When gaseous V(SH)3 (name: tris(sulfanyl)vanadium) is calculated with binary-encounter-Bethe (BEB) theory on Hartree-Fock orbitals with an ωB97M-V threshold (remark: not checked against measurements; its ionization threshold is unsure; Hartree-Fock's electronic state may differ from DFT's), the Maxwellian electron-impact ionization rate coefficient at T$_e$ = 2 eV is 5.3e-16 m³/s, the Maxwellian electron-impact ionization rate coefficient at T$_e$ = 3 eV is 4.1e-15 m³/s, the Maxwellian electron-impact ionization rate coefficient at T$_e$ = 5 eV is 2.5e-14 m³/s and the Maxwellian electron-impact ionization rate coefficient at T$_e$ = 10 eV is 1.2e-13 m³/s.
We ran binary-encounter-Bethe (BEB) theory on Hartree-Fock orbitals with an ωB97M-V threshold on gaseous TeEtCl (name: chloro(ethyl)tellurium) (remark: not checked against measurements) and found that its Maxwellian electron-impact ionization rate coefficient at T$_e$ = 2 eV is 7e-16 m³/s, its Maxwellian electron-impact ionization rate coefficient at T$_e$ = 3 eV is 4.4e-15 m³/s, its Maxwellian electron-impact ionization rate coefficient at T$_e$ = 5 eV is 2.4e-14 m³/s and its Maxwellian electron-impact ionization rate coefficient at T$_e$ = 10 eV is 1.1e-13 m³/s.
We ran binary-encounter-Bethe (BEB) theory on Hartree-Fock orbitals with an ωB97M-V threshold on gaseous AlBr3(C2H4) (name: tribromo(ethylene)aluminium) (remark: not checked against measurements) and found that its Maxwellian electron-impact ionization rate coefficient at T$_e$ = 2 eV is 4.8e-16 m³/s, its Maxwellian electron-impact ionization rate coefficient at T$_e$ = 3 eV is 4.3e-15 m³/s, its Maxwellian electron-impact ionization rate coefficient at T$_e$ = 5 eV is 2.9e-14 m³/s and its Maxwellian electron-impact ionization rate coefficient at T$_e$ = 10 eV is 1.4e-13 m³/s.
When gaseous V(NMe2)4 (name: tetrakis(dimethylamido)vanadium) is calculated with binary-encounter-Bethe (BEB) theory on Hartree-Fock orbitals with an ωB97M-V threshold (remark: not checked against measurements; Hartree-Fock's electronic state may differ from DFT's), the Maxwellian electron-impact ionization rate coefficient at T$_e$ = 2 eV is 1.4e-15 m³/s, the Maxwellian electron-impact ionization rate coefficient at T$_e$ = 3 eV is 8.2e-15 m³/s, the Maxwellian electron-impact ionization rate coefficient at T$_e$ = 5 eV is 4.6e-14 m³/s and the Maxwellian electron-impact ionization rate coefficient at T$_e$ = 10 eV is 2.3e-13 m³/s.
When gaseous LuI (name: lutetium monoiodide) is calculated with binary-encounter-Bethe (BEB) theory on Hartree-Fock orbitals with an ωB97M-V threshold (remark: not checked against measurements; Hartree-Fock's electronic state may differ from DFT's), the Maxwellian electron-impact ionization rate coefficient at T$_e$ = 2 eV is 1.5e-15 m³/s, the Maxwellian electron-impact ionization rate coefficient at T$_e$ = 3 eV is 7.6e-15 m³/s, the Maxwellian electron-impact ionization rate coefficient at T$_e$ = 5 eV is 3.2e-14 m³/s and the Maxwellian electron-impact ionization rate coefficient at T$_e$ = 10 eV is 1.1e-13 m³/s.
When gaseous Sn(vinyl)3 (name: trivinyltin) is calculated with binary-encounter-Bethe (BEB) theory on Hartree-Fock orbitals with an ωB97M-V threshold (remark: not checked against measurements), the Maxwellian electron-impact ionization rate coefficient at T$_e$ = 2 eV is 1e-15 m³/s, the Maxwellian electron-impact ionization rate coefficient at T$_e$ = 3 eV is 6.1e-15 m³/s, the Maxwellian electron-impact ionization rate coefficient at T$_e$ = 5 eV is 3.2e-14 m³/s and the Maxwellian electron-impact ionization rate coefficient at T$_e$ = 10 eV is 1.5e-13 m³/s.
We ran binary-encounter-Bethe (BEB) theory on Hartree-Fock orbitals with an ωB97M-V threshold on gaseous BiH3 (name: bismuth trihydride) (remark: not checked against measurements) and found that its Maxwellian electron-impact ionization rate coefficient at T$_e$ = 2 eV is 3e-16 m³/s, its Maxwellian electron-impact ionization rate coefficient at T$_e$ = 3 eV is 2.2e-15 m³/s, its Maxwellian electron-impact ionization rate coefficient at T$_e$ = 5 eV is 1.3e-14 m³/s and its Maxwellian electron-impact ionization rate coefficient at T$_e$ = 10 eV is 5.7e-14 m³/s.
We ran binary-encounter-Bethe (BEB) theory on Hartree-Fock orbitals with an ωB97M-V threshold on gaseous RuS (name: ruthenium monosulfide) (remark: not checked against measurements; Hartree-Fock's electronic state may differ from DFT's) and found that its Maxwellian electron-impact ionization rate coefficient at T$_e$ = 2 eV is 8.9e-16 m³/s, its Maxwellian electron-impact ionization rate coefficient at T$_e$ = 3 eV is 5.2e-15 m³/s, its Maxwellian electron-impact ionization rate coefficient at T$_e$ = 5 eV is 2.5e-14 m³/s and its Maxwellian electron-impact ionization rate coefficient at T$_e$ = 10 eV is 9.6e-14 m³/s.